Calculated properties

1. Ge3Si (space group P3m1), -0.75% biaxial strain in the (0001) plane: GFN1-xTB (tight binding) calculated bandgap energy 0.0 eV
2. ZrSiO4 (space group P63mc), +1% biaxial strain in the (0001) plane: LAK calculated bandgap energy 5.0 eV [expt.: unstrained ZrSiO4 (amorphous): band gap = 6.0 eV]